First-principles data

triclinic MgP2H10O10 in #2, P-site Ge, 1/4 substitution
functional: HSE06+D3(BJ)
remark: doubtful: it includes the strain energy of another functional's geometry
substitution energy: 4.20 eV

tetragonal Mn6CoPt in #123, neutral Pt-on-Co antisite defect, periodic cell with 32 atoms
functional: PBEsol
remark: doubtful
mean outward shift of the defect site's first shell of neighbours: 0.059 Å
largest shift of a host atom: 0.063 Å

monoclinic Al2Ge2O7 in #14
functional: MACE-MPA-0 (machine-learned potential)
bulk modulus: 113 GPa

(010)-oriented orthorhombic V3WRu2 surface in #65, film thickness 19.1 Å
functional: r2SCAN
density of states within about 0.2 eV of the Fermi level: 0.725 states/eV per atom

monoclinic Mo6C5 in #12
functional: SOGGA
density of states within about 0.4 eV of the Fermi level: 0.594 states/eV per atom

(010)-oriented monoclinic Zr3Ti2TaN6 surface in #12, film thickness 14.0 Å
functional: r2SCAN
calculated band gap: 0.00 eV

tetragonal CaSc4Pd5 in #123
functional: HSE06
calculated band gap: 0.00 eV

Pt5In in Cmmm, (010) surface, 17.9 Å film
functional: r2SCAN
surface energy: 1.96 J/m²